Simulation summary

Within r²SCAN+rVV10//rev-vdW-DF2, CH3CH2CH3 adsorbed on Al/Ni-terminated NiAl(110) (remark: the same calculation in rev-vdW-DF2 missed its lab check) is found to have an adsorption energy, with more negative values meaning stronger binding of -0.30 eV and an E_form using CH4 gas and H2 gas as references of 1.21 eV.
AlEt3 adsorbed on amorphous Si3N4 with 4.3 NH2 and 4.3 NH per nm² (intact molecule, surface coverage 0.86 nm^-2) was studied in RPBE-D3//r²SCAN+rVV10 (remark: not checked against measurements; one small patch, and a learned potential made the glass; counts from the monomer, though the vapour can be largely dimers; the surface is metastable, as it has a lower form), where its E_ad (negative values indicate attraction to the surface) equals -1.66 eV.
WF6 adsorbed on amorphous SiO2 with 2.1 OSiMe3 and 2.1 OH per nm² (coverage 0.69 per nm², intact) was studied in RPBE-D3//r²SCAN+rVV10 (remark: not checked against measurements; distant slab atoms move, so it may depend on the cell's size; one small patch, and a learned potential made the glass; the surface is metastable, as it has a lower form), where its E_ad (negative values indicate attraction to the surface) equals 0.06 eV.
InCl3 adsorbed on bare α-Al2O3(0001) (coverage 0.73 per nm², intact) was studied in RPBE-D3//r²SCAN+rVV10 (remark: not checked against measurements; counts from the monomer, though the vapour can be largely dimers), where its E_ad (negative values indicate attraction to the surface) equals -4.17 eV.
AlMe2(OiPr) adsorbed on bare rutile TiO2(110) (coverage 0.87 per nm², intact) was studied in r²SCAN+rVV10 (remark: not checked against measurements; depends on the slab's thickness; counts from the monomer, though the vapour can be largely dimers; at best metastable, as a reacted form is lower in r2SCAN+rVV10), where its E_ad (negative values indicate attraction to the surface) equals -2.79 eV.
HF adsorbed on fluorinated bixbyite Y2O3(111), with 9.3 F per nm² (coverage 0.52 per nm², intact) was studied in ωB97M-V//r²SCAN+rVV10 (remark: not checked against measurements; one of several forms of this termination; at best metastable, as a reacted form is lower in r2SCAN+rVV10), where its E_ad (negative values indicate attraction to the surface) equals -0.82 eV.
Within HSE06-D3//r²SCAN+rVV10, the WF6/monoclinic HfO2(-111) adsorption system, bare surface (intact molecule, surface coverage 0.76 nm^-2) (remark: not checked against measurements; at best metastable, as a reacted form is lower in r2SCAN+rVV10) is found to have an E_ad (negative values indicate attraction to the surface) of -2.67 eV.
CO/Ge(100)-(2×1) with OH and H on opposite ends of each dimer and every OH on the same side of the row (intact molecule, surface coverage 0.78 nm^-2) was studied in rev-vdW-DF2//r²SCAN+rVV10 (remark: not checked against measurements; at best metastable, as a reacted form is lower in r2SCAN+rVV10), where its E_ad (negative values indicate attraction to the surface) equals -0.20 eV.
SiH3CH3(ads) on Si-terminated MoSi2(112), tetragonal phase was studied in optB88-vdW//rev-vdW-DF2 (remark: the same calculation in rev-vdW-DF2 missed its lab check), where its adsorption energy, with more negative values meaning stronger binding equals -0.38 eV and its E_form (ref. CH4(g), SiH4(g), H2(g)) equals -0.13 eV.
atomic F adsorbed on AlN(0001), with three F for every four top Al atoms (coverage 1.00 per nm²) was studied in ωB97M-V//r²SCAN+rVV10 (remark: not checked against measurements; the slab has an unscreened polarization field; a bond of the surface opens), where its E_ad (negative values indicate attraction to the surface) equals -2.75 eV and its adsorption energy using one-half the total energy of free F2 as the zero equals -1.94 eV.
Within r²SCAN+rVV10, HfCp(NMe2)3 adsorbed on Si(111), with one H on each top Si atom (intact molecule, surface coverage 0.87 nm^-2) (remark: not checked against measurements) is found to have an E_ad (negative values indicate attraction to the surface) of -0.56 eV.
Within optB88-vdW//rev-vdW-DF2, Si2H6 adsorbed on Si-terminated C54-TiSi2(111) (remark: the same calculation in rev-vdW-DF2 missed its lab check; some starts fell apart, so it may be short-lived) is found to have an adsorption energy, with more negative values meaning stronger binding of -0.52 eV and an E_form using SiH4 gas and H2 gas as references of -0.39 eV.
Within RPBE//rev-vdW-DF2, BI3 on Mo(110) (remark: the same calculation in rev-vdW-DF2 missed its lab check; some starts fell apart, so it may be short-lived) is found to have an adsorption energy, with more negative values meaning stronger binding of -0.37 eV and an E_form (ref. HI(g), BH3(g), H2(g)) of -1.83 eV.
CHCCCH on Ru(10-15) was studied in optB88-vdW//rev-vdW-DF2 (remark: the same calculation in rev-vdW-DF2 missed its lab check), where its adsorption energy, with more negative values meaning stronger binding equals -4.64 eV and its E_form using CH4 gas and H2 gas as references equals 4.07 eV.
Within HSE06-D3//r²SCAN+rVV10, acetic acid adsorbed on GaN(0001), with NH2 on three in four of the top Ga atoms and NH3 on the rest (intact molecule, surface coverage 0.95 nm^-2) (remark: not checked against measurements; the slab has an unscreened polarization field; at best metastable, as a reacted form is lower in r2SCAN+rVV10) is found to have an E_ad (negative values indicate attraction to the surface) of -0.61 eV.
Within r²SCAN+rVV10, GeH2 adsorbate on the clean (111) surface of copper (intact molecule, surface coverage 1.14 nm^-2) (remark: this method missed its lab check; at best metastable, as a reacted form is lower in r2SCAN+rVV10) is found to have an E_ad (negative values indicate attraction to the surface) of -2.75 eV.
Within rev-vdW-DF2, NH3 on O-precovered W(110) (half monolayer, threefold hollows, 2×1 periodicity) (intact molecule, surface coverage 0.88 nm^-2) (remark: not checked against measurements) is found to have an E_ad (negative values indicate attraction to the surface) of -1.10 eV.
Within RPBE-D3//r²SCAN+rVV10, Si2Cl6 on the wurtzite ZnO(10-10) facet, hydroxylated with 3.0 terminal and 3.0 bridging OH per nm² and carrying 3.0 H2O per nm² (intact molecule, surface coverage 0.75 nm^-2) (remark: not checked against measurements; at best metastable, as a reacted form is lower in r2SCAN+rVV10; a bond of the surface opens) is found to have an E_ad (negative values indicate attraction to the surface) of -0.92 eV.